gas-phase abstraction Cu(iPr-amd) + H → Cu(CH3CH(CH3)NC(CH3)NC(CH3)CH3) + H2, iPr-amd: N,N'-diisopropylacetamidinate | r²SCAN-D4//ωB97X-D3(BJ) (remark: the same calculation in ωB97M-V missed its lab check on activation energies; the saddle lies below the separated products) | activation enthalpy at 298 K relative to the separated reactants on the doublet surface: -138.8 kJ mol⁻¹
gas-phase reaction HfH4 + NH3 → HfH3(NH2) + H2 | r²SCAN-D4//PBE0-D3(BJ) (remark: not checked against measurements; the reactants first form a complex; the barrier from the reactants' complex may be much higher) | one-step enthalpic barrier at 298 K, measured from the isolated reactants: -41.5 kJ mol⁻¹
gas-phase ligand-exchange reaction WCl5 + Zn(C2H5)2 → W(C2H5)Cl4 + Zn(C2H5)Cl | ωB97M-V//ωB97X-D3(BJ) (remark: not checked against measurements; strong spin-orbit coupling is left out) | activation enthalpy at 298 K relative to the separated reactants on the doublet surface: -23.9 kJ mol⁻¹
gas-phase reaction Ru(tmm)(CO)2 + HOSiH2OSiH2OH → RuH(OSiH2OSiH2OH)(tmm)(CO)2, second reactant: a molecular model of a pair of neighbouring silanols; surface modeled: silica; tmm: trimethylenemethane | ωB97M-V//ωB97X-D3(BJ) (remark: not checked against measurements; a proton relay through the neighboring OH wasn't searched, and can be far lower) | Δ‡H at 298 K (triplet PES, referenced to separated reactants): 238.3 kJ mol⁻¹
the gas-phase reaction Ir(allyl)(C2H4)2 + NH3 → Ir(NH2)(C2H4)2 + propene | r²SCAN-D4//PBE0-D3(BJ) (remark: not checked against measurements; the saddle lies below the separated products; the barrier from the reactants' complex may be much higher) | one-step enthalpic barrier at 298 K, measured from the isolated reactants: 98.3 kJ mol⁻¹
the gas-phase reaction HfCpCl3 + cyclo[NHSiH2NHSiH2] → Hf(NHSiH2NHSiH2Cl)CpCl2, second reactant: a molecular model of a silazane ring of two Si; surface modeled: silicon nitride | ωB97M-V//ωB97X-D3(BJ) (remark: not checked against measurements; a structure keeps a stray imaginary mode) | Δ‡H at 298 K (singlet PES, referenced to separated reactants): -14.2 kJ mol⁻¹
gas-phase reaction TiCp2Me2 + H2O → TiCp2Me(OH) + CH4 | CCSD(T)//PBE0-D3(BJ) (remark: not checked against measurements; the barrier from the reactants' complex may be much higher) | one-step enthalpic barrier at 298 K, measured from the isolated reactants: 79.2 kJ mol⁻¹
the gas-phase silylation Mo(CH2CHCH2)Cp(CO)2 + Si2H6 → Mo(SiH3)Cp(CO)2 + SiH3CH2CHCH2 | ωB97M-V//ωB97X-D3(BJ) (remark: not checked against measurements) | Δ‡H at 298 K (singlet PES, referenced to separated reactants): 184.7 kJ mol⁻¹
formation of ReCl4 and HCl from ReCl5 and a free H atom via gas-phase abstraction | PW6B95-D3(BJ)//ωB97X-D3(BJ) (remark: the same calculation in ωB97M-V missed its lab check on activation energies; strong spin-orbit coupling is left out) | ΔH‡ for the quartet channel at T = 298 K referenced to the isolated reactants: 23.3 kJ mol⁻¹
gas-phase reaction PH2(NEtMe) → PH3 + MeN=CHMe | r²SCAN-D4//PBE0-D3(BJ) (remark: not checked against measurements) | one-step enthalpic barrier at 298 K: 305.6 kJ mol⁻¹
gas-phase reaction Si(CH3)3(N(CH3)2) + Si(CH3)(OSiH3)3 → Si(CH3)4 + Si(OSiH3)3(N(CH3)2), second reactant: a molecular model of a methyl; surface modeled: a low-k organosilicate | r²SCAN-D4//ωB97X-D3(BJ) (remark: not checked against measurements) | Δ‡H at 298 K (singlet PES, referenced to separated reactants): 221.1 kJ mol⁻¹
gas-phase reaction MoO2Br2 + Si(OH)(CH3)(OSiH3)2 → MoO(OSi(CH3)(OSiH3)2)(OH)Br2, second reactant: a molecular model of a silanol beside a methyl; surface modeled: a low-k organosilicate | PW6B95-D3(BJ)//ωB97X-D3(BJ) (remark: not checked against measurements) | Δ‡H at 298 K (singlet PES, referenced to separated reactants): 49.7 kJ mol⁻¹
gas-phase reaction GaH2(NiPr2) → GaH3 + iPrN=CMe2 | PBE0-D3(BJ) (remark: not checked against measurements) | one-step enthalpic barrier at 298 K: 126.7 kJ mol⁻¹ | entropy of activation at 298 K and 1 bar (one step): -5 J/(mol K)
gas-phase reaction HfCl4 + Si(OOH)(OSiH3)3 → Hf(OOSi(OSiH3)3)Cl3 + HCl, second reactant: a molecular model of a hydroperoxide; surface modeled: silica | PW6B95-D3(BJ)//ωB97X-D3(BJ) (remark: not checked against measurements; another of the model's groups binds in the highest saddle, which may lie too low) | Δ‡H at 298 K (singlet PES, referenced to separated reactants): -30.9 kJ mol⁻¹
the gas-phase reaction Al(CH3CH(CH3)O)(CH3)2 + SiH(OSiH3)3 → AlH(CH3CH(CH3)O)(CH3) + Si(CH3)(OSiH3)3, second reactant: a molecular model of a hydride; surface modeled: silica | r²SCAN-D4//ωB97X-D3(BJ) (remark: not checked against measurements) | Δ‡H at 298 K (singlet PES, referenced to separated reactants): 70.6 kJ mol⁻¹
gas-phase reaction CrO2Cl2 + HF → CrO2FCl + HCl | r²SCAN-D4//PBE0-D3(BJ) (remark: not checked against measurements; the barrier from the reactants' complex may be much higher) | one-step enthalpic barrier at 298 K, measured from the isolated reactants: 54.3 kJ mol⁻¹
the gas-phase reaction Pb(OEt)4 → PbH(OEt)3 + MeCHO | PBE0-D3(BJ) (remark: not checked against measurements) | one-step enthalpic barrier at 298 K: 166.6 kJ mol⁻¹ | entropy of activation at 298 K and 1 bar (one step): -13 J/(mol K)
the gas-phase reaction Al(CH3CH(CH2)CH3)Br2 → AlHBr2 + CH3C(CH2)CH3 | PBE0-D3(BJ) (remark: the same calculation in ωB97M-V missed its lab check on main-group barriers; the saddle lies below the separated products) | enthalpy barrier at 298 K for one step: 108.4 kJ mol⁻¹ | activation entropy at 298 K and 1 bar (one step): -23 J/(mol K)
the gas-phase reaction TaH5 + H2S → TaH4(SH) + H2 | ωB97M-V//PBE0-D3(BJ) (remark: not checked against measurements; the reactants first form a complex; the barrier from the reactants' complex may be much higher) | one-step enthalpic barrier at 298 K, measured from the isolated reactants: -4.7 kJ mol⁻¹ | G_TS − ΣG(separated reactants) at 298 K and 1 bar, one step: 38 kJ mol⁻¹ | G_TS − ΣG(separated reactants) at 500 K and 1 bar, one step: 66 kJ mol⁻¹ | G_TS − ΣG(separated reactants) at 700 K and 1 bar, one step: 95 kJ mol⁻¹
the gas-phase reaction Hf(CH3)2Cp2 + SiH(OSiH3)3 → HfH(CH3)2Cp + Si(OSiH3)3(cyclo[CHCHCHCHCH]), second reactant: a molecular model of a hydride; surface modeled: silica | r²SCAN-D4//ωB97X-D3(BJ) (remark: not checked against measurements; the saddle lies below the separated products; another of the model's groups binds in the highest saddle, which may lie too low) | Δ‡H at 298 K (singlet PES, referenced to separated reactants): 156.0 kJ mol⁻¹
formation of ScBr2 and HBr from ScBr3 and a free H atom via gas-phase abstraction | ωB97M-V//ωB97X-D3(BJ) (remark: this method missed its lab check on activation energies; the saddle lies below the separated products) | activation enthalpy at 298 K relative to the separated reactants on the doublet surface: -1.7 kJ mol⁻¹
the gas-phase reaction Ru(tmm)(CO)2 + Si(OH)(NH2)3 → RuH(OSi(NH2)3)(tmm)(CO)2, second reactant: a molecular model of a silanol on nitride; surface modeled: silicon nitride; tmm: trimethylenemethane | ωB97M-V//ωB97X-D3(BJ) (remark: not checked against measurements) | Δ‡H at 298 K (triplet PES, referenced to separated reactants): 216.5 kJ mol⁻¹
the gas-phase reaction Co(MeCp)2 + H2 → Co(MeCp)H + MeCpH | ωB97M-V//PBE0-D3(BJ) (remark: not checked against measurements; a ground state's spin is unsure; the products need a change of spin; oxidative addition wasn't searched) | one-step enthalpic barrier at 298 K, measured from the isolated reactants: 152.7 kJ mol⁻¹ | G_TS − ΣG(separated reactants) at 298 K and 1 bar, one step: 184 kJ mol⁻¹ | G_TS − ΣG(separated reactants) at 500 K and 1 bar, one step: 208 kJ mol⁻¹ | G_TS − ΣG(separated reactants) at 700 K and 1 bar, one step: 233 kJ mol⁻¹
gas-phase reaction of PtCl2(CO)2 with SiH2Cl2 giving the oxidative-addition product Pt(SiH2Cl)Cl3(CO)2 | PBE0-D3(BJ)//ωB97X-D3(BJ) (remark: the same calculation in ωB97M-V missed its lab check on activation energies; part of the path wasn't followed, so the barrier may be higher) | Δ‡H at 298 K (singlet PES, referenced to separated reactants): 179.4 kJ mol⁻¹